DFT results

According to r2SCAN, Ca$_{2}$Pd$_{2}$Cu$_{4}$P$_{5}$ in I4/mmm has a mean interband ε2 from 800 to 2500 nm of 18.

At the r2SCAN+U level, α-SrCr$_{2}$O$_{4}$ shows a distance to the next valence band of its spin of 0.00 eV.

At the r2SCAN+U level, Zn$_{2}$Fe(PO$_{4}$)$_{2}$ in P$\bar{1}$ shows a bulk modulus of 120 GPa.

According to r2SCAN, Li10AuN3 in P-6m2 has an electron density of states mass of 0.31 m_e, an effective density of conduction states at 300 K of 4.3e+18 per cm³, a distance to the next conduction band of 1.18 eV, a hole mass of 1.6 m_e, a hole density of states mass of 4.0 m_e and an effective density of valence states at 300 K of 2e+20 per cm³.

At the r2SCAN level, Ni$_{3}$Pt$_{4}$Zn in I4/mmm shows a volume of 13.4 Å³ per atom.

According to r2SCAN, CuAl$_{2}$AsSe$_{2}$ in I$\bar{4}$m2 has a volume of 22.0 Å³ per atom.

According to r2SCAN, LaAsS3 in P21/m has a nearest neighbours (As–S) of 2.23 Å and a nearest neighbours (La–S) of 2.97 Å.

According to r2SCAN, Sr$_{2}$Ir$_{12}$Si$_{7}$ in P$\bar{3}$ has a reflectance (450 nm) of 49 %, a reflectance (550 nm) of 52 %, a reflectance (633 nm) of 55 % and a reflectance (650 nm) of 56 %.